{"compound": "AsSc3Se", "space_group": "P21/m", "method": "DFT-r2SCAN", "theoretical band gap [eV]": 0.00}
{"compound": "S3Th", "space_group": "Cmcm", "method": "DFT-HSE06", "theoretical band gap [eV]": 2.61}
{"compound": "Ag2In2TeSe3", "space_group": "C2", "method": "DFT-HSE06", "theoretical band gap [eV]": 0.93}
{"compound": "Ac2IKO8", "space_group": "P2/m", "method": "DFT-HSE06", "theoretical band gap [eV]": 3.76}
{"compound": "Rb2GeTeSe2", "space_group": "C2/m", "method": "DFT-HSE06", "theoretical band gap [eV]": 1.92}
{"compound": "Al6HfSc2", "space_group": "P6/mmm", "method": "DFT-r2SCAN", "theoretical band gap [eV]": 0.00}
{"compound": "S4SbV", "space_group": "C2/m", "method": "DFT-HSE06", "theoretical band gap [eV]": 1.21}
{"compound": "PtScSi2", "space_group": "Cmcm", "method": "DFT-r2SCAN", "theoretical band gap [eV]": 0.00}
{"compound": "Au4CuTi", "space_group": "Pmmm", "method": "DFT-r2SCAN", "theoretical band gap [eV]": 0.00}
{"compound": "Br7Cu2K3", "space_group": "I4/mmm", "method": "DFT-HSE06", "theoretical band gap [eV]": 0.00}
{"compound": "O7Pu2Rb", "space_group": "Imma", "method": "DFT-HSE06", "theoretical band gap [eV]": 2.20}
{"compound": "Ba2RhP", "space_group": "Amm2", "method": "r²SCAN+rVV10", "theoretical band gap [eV]": 0.00}